Calculated properties

We ran mBEEF on PdCo in No. 123 (remark: not the ground state) and found that its DOS within ~0.4 eV of EF is 1.458 states/eV per atom and its maximum local spin moment is 2.171 Bohr magnetons. As measured, PdCo (phase not stated) has an ordered moment of 2 μB (for Co, neutron diffraction).